When GeSbTe glass (atomic ratio Ge:Sb:Te = 18:19:63) is calculated with r2SCAN+rVV10 (remark: a learned potential made the glass; this method failed its lab check; its conductivities tend to be low), the Allen-Feldman thermal conductivity at 300 K is 0.152 W/(m K) and the thermal diffusivity at 300 K is 0.128 mm²/s.